Computed values

crystal & theory & remark & shortest Ge-Ge distance [Å] \\
\hline
Σ83 (119)[1-10] symmetric tilt grain boundary in diamond-cubic Ge & r2SCAN meta-GGA & a lower structure may exist; may depend on the cell's size & 2.38 \\